DFT results

Calculations on a three-N-backbonded Ga dangling bond plus SH near the interface between Si3N4 and the polar faces of GaN (0.6 Å into the GaN from interface 1, the Ga face, (0001), of GaN against Si3N4) with DFT-HSE06 (remark: one site in one model; the site was built around H, so may be tight; a lower structure may be missing; not checked against measurements) yield an E_bind (>0 = bound) relative to free SH•, charge 0 before and after of 1.33 eV, a binding energy (positive if bound) relative to a free SH radical, Fermi level at mid-gap of GaN of 0.37 eV and a binding energy (positive if bound) relative to a free SH radical, Fermi level at the CBM of GaN of 1.23 eV.